DFT results

Ba4Sr4Ca4H5F19 (P-42m, tetragonal) was studied in HSE06, where its formation energy equals -3.31 eV/atom. Within r2SCAN, Ni5Pd4 (C2/m, monoclinic) is found to have a formation energy of 0.03 eV/atom. LaCu16Zn7AlGe7S32 (Cm, monoclinic) was studied in B3LYP, where its formation energy equals -0.67 eV/atom. Within r2SCAN, Hf2ZnGaGe2 (Immm, orthorhombic) is found to have a formation energy of -0.40 eV/atom. Y2MgO2Se2 (R-3m, rhombohedral) was studied in r²SCAN+rVV10, where its formation energy equals -2.90 eV/atom. Within r²SCAN+rVV10, SbAs3O6 (P212121, orthorhombic) is found to have a formation energy of -1.30 eV/atom. Within r2SCAN, CaLa2O2 (I4/mmm, tetragonal) is found to have a formation energy of -2.43 eV/atom. Ir4SnSb3 (Pmm2, orthorhombic) was studied in r2SCAN, where its formation energy equals -0.25 eV/atom. Within r²SCAN+U, Mg2HfTiO6 (R-3, rhombohedral) is found to have a formation energy of -3.36 eV/atom. InAlF6 (P21/c, monoclinic) (treated as non-magnetic) was studied in r²SCAN+rVV10, where its formation energy equals -3.37 eV/atom. Within r2SCAN, Sr5Pt6Ga6 (Im-3m) is found to have a formation energy of -0.80 eV/atom. Y2Hf5O13 (P1) was studied in r2SCAN, where its formation energy equals -3.79 eV/atom. Within r2SCAN, PtSc16Si15O56 (R-3m, rhombohedral) is found to have a formation energy of -3.29 eV/atom. HgZn11Ga4S16Cl4 (P-4) was studied in r²SCAN+rVV10, where its formation energy equals -0.95 eV/atom. Within r2SCAN, Os2Ir3Pd2 (R-3m) is found to have a formation energy of 0.09 eV/atom. Within r2SCAN, Ir2TaGa (I4/mmm) is found to have a formation energy of -0.66 eV/atom. Within r²SCAN+U+rVV10, plumbojarosite (PbFe6(SO4)4(OH)12) is found to have a formation energy of -1.47 eV/atom. Zn2SiSe4 (I-4) was studied in r²SCAN+rVV10, where its formation energy equals -0.68 eV/atom. Within r2SCAN, In3GaN4 (Pmn21, orthorhombic) is found to have a formation energy of -0.22 eV/atom. Within r2SCAN, Cu2Ga2Al4TeS9 (P1, triclinic) is found to have a formation energy of -0.93 eV/atom. Within r2SCAN, Al2Cr3N6 (P6322, hexagonal) is found to have a formation energy of -0.81 eV/atom. ilmenite-type NaNbO3 (R-3) was studied in HSE06+D3, where its formation energy equals -2.60 eV/atom. When NaNbO3 (Pbcm) is measured, the formation enthalpy is -1315.9 kJ/mol, or -2.7277 eV/atom (298 K). Within r2SCAN, ZnGeO3 (P3112, trigonal) is found to have a formation energy of -1.75 eV/atom. Within r²SCAN+rVV10, Ta11Pd20Hg8 (Cm, monoclinic) is found to have a formation energy of -0.34 eV/atom.